At the r²SCAN level, Pd₄PtAgAu₂ (space group P4/mmm, No. 123) shows an occupation n_5d per Au atom of 9.7 and an occupied Au 5d band center relative to the Fermi level of -4.08 eV. At the r2SCAN+rVV10 level, C12H6MnN2O4 (space group C2/c) shows an occupation n_3d per Mn atom of 5.2, a normalized first moment of the occupied Mn 3d projected density of states about the VBM of -1.64 eV, an occupation n_2p per C atom of 2.4, a normalized first moment of the occupied C 2p projected density of states about the VBM of -6.15 eV, an occupation n_2p per O atom of 4.7 and a normalized first moment of the occupied O 2p projected density of states about the VBM of -4.51 eV. At the r2SCAN+U level, Rb₂MnCl₂F₄ (space group I4/mmm, No. 139) shows an occupation n_4p per Rb atom of 6.0, a normalized first moment of the occupied Rb 4p projected density of states about the VBM of -7.88 eV, an occupation n_3d per Mn atom of 4.7, a normalized first moment of the occupied Mn 3d projected density of states about the VBM of -3.68 eV, an occupation n_3p per Cl atom of 5.5 and a normalized first moment of the occupied Cl 3p projected density of states about the VBM of -0.76 eV. According to r²SCAN, GdCu₂InO₄ (space group P3̄m1, No. 164) has an occupation n_5s per In atom of 0.6, a normalized first moment of the occupied In 5s projected density of states about the VBM of -6.23 eV, an occupation n_5p per In atom of 0.8, a normalized first moment of the occupied In 5p projected density of states about the VBM of -4.35 eV, an occupation n_2p per O atom of 5.0 and a normalized first moment of the occupied O 2p projected density of states about the VBM of -3.93 eV. According to r2SCAN+rVV10, Cs₂LiAsS₄ (space group Fddd, No. 70) has an occupation n_5p per Cs atom of 6.0, a normalized first moment of the occupied Cs 5p projected density of states about the VBM of -7.62 eV, an occupation n_4s per As atom of 1.4, a normalized first moment of the occupied As 4s projected density of states about the VBM of -12.67 eV, an occupation n_4p per As atom of 2.8 and an occupation n_3p per S atom of 4.9. According to r²SCAN, Sr₆Pd₅ (space group Immm, No. 71) has an occupation n_4d per Pd atom of 9.7 and an occupied Pd 4d band center relative to the Fermi level of -2.48 eV. At the r²SCAN level, ZrIrPdZn (space group F4̄3m, No. 216) shows an occupation n_4d per Zr atom of 3.0, an occupied Zr 4d band center relative to the Fermi level of -3.24 eV, an occupation n_5d per Ir atom of 8.2, an occupied Ir 5d band center relative to the Fermi level of -2.86 eV, an occupation n_4d per Pd atom of 9.3 and an occupied Pd 4d band center relative to the Fermi level of -3.76 eV. At the r²SCAN level, Cu₉GaAl₂ (space group P4/mmm, No. 123) shows an occupation n_3p per Al atom of 2.7 and an occupied Al 3p band center relative to the Fermi level of -4.14 eV. At the r2SCAN+rVV10 level, C₈H₈CuN₁₄O₄ (space group P2₁/c, No. 14) shows an occupation n_3d per Cu atom of 9.3, a normalized first moment of the occupied Cu 3d projected density of states about the VBM of -2.04 eV, an occupation n_2p per C atom of 2.2, a normalized first moment of the occupied C 2p projected density of states about the VBM of -5.98 eV, an occupation n_2p per O atom of 4.7 and a normalized first moment of the occupied O 2p projected density of states about the VBM of -4.15 eV. At the r²SCAN level, Ba2Pt6GaB (space group R-3m) shows an occupation n_5p per Ba atom of 6.0, an occupied Ba 5p band center relative to the Fermi level of -12.95 eV, an occupation n_5d per Pt atom of 9.1, an occupied Pt 5d band center relative to the Fermi level of -2.98 eV, an occupation n_4s per Ga atom of 1.3 and an occupied Ga 4s band center relative to the Fermi level of -6.99 eV. According to r²SCAN, Pb₂NpTeO₈ (space group P2₁/c, No. 14) has an occupation n_6s per Pb atom of 1.9, a normalized first moment of the occupied Pb 6s projected density of states about the VBM of -5.40 eV, an occupation n_6p per Pb atom of 0.9, a normalized first moment of the occupied Pb 6p projected density of states about the VBM of -3.10 eV, an occupation n_6d per Np atom of 1.7 and a normalized first moment of the occupied Np 6d projected density of states about the VBM of -3.96 eV. At the r2SCAN+rVV10 level, NaGeVSe₃ (space group P2₁/m, No. 11) shows an occupation n_4s per Ge atom of 1.7, a normalized first moment of the occupied Ge 4s projected density of states about the VBM of -7.51 eV, an occupation n_4p per Ge atom of 2.2, an occupation n_3d per V atom of 3.7, a normalized first moment of the occupied V 3d projected density of states about the VBM of -2.00 eV and an occupation n_4p per Se atom of 4.7. At the r²SCAN level, La₈CuAl₂ (space group C2/m, No. 12) shows an occupation n_3p per Al atom of 2.1 and an occupied Al 3p band center relative to the Fermi level of -1.39 eV. According to r2SCAN+rVV10, C₁₁H₉ClN₄O₄ (space group P1̄, No. 2) has an occupation n_2p per C atom of 2.5, a normalized first moment of the occupied C 2p projected density of states about the VBM of -4.97 eV, an occupation n_1s per H atom of 0.6, a normalized first moment of the occupied H 1s projected density of states about the VBM of -6.32 eV, an occupation n_2p per O atom of 4.5 and a normalized first moment of the occupied O 2p projected density of states about the VBM of -2.95 eV. At the r2SCAN+rVV10 level, CuHg2AlSe4 (space group I-4) shows an occupation n_3d per Cu atom of 9.8, a normalized first moment of the occupied Cu 3d projected density of states about the VBM of -1.54 eV, an occupation n_5d per Hg atom of 10, a normalized first moment of the occupied Hg 5d projected density of states about the VBM of -7.02 eV, an occupation n_3p per Al atom of 1.7 and an occupation n_4p per Se atom of 4.8. At the r2SCAN+rVV10 level, gibbsite Al(OH)₃ (space group P2₁/c, No. 14) shows an occupation n_3p per Al atom of 0.7, a normalized first moment of the occupied Al 3p projected density of states about the VBM of -3.89 eV, an occupation n_2p per O atom of 5.1, a normalized first moment of the occupied O 2p projected density of states about the VBM of -2.76 eV, an occupation n_1s per H atom of 0.3 and a normalized first moment of the occupied H 1s projected density of states about the VBM of -5.66 eV.